Q: What does DFT (r2SCAN) give for MgHgSi2P4 (I-4)?
A: The formation energy is -0.3 eV/atom.